Task: estimate the PBEsol result for Ca2RhCuGa (Imm2) (at 1 GPa).
Answer: density of states N(E) averaged over approximately EF ± 0.2 eV 0.510 states/eV per atom

Task: estimate the HSE06 result for Cu3AlGa2O6 (C2/m).
Answer: atomic volume 11 Å³ per atom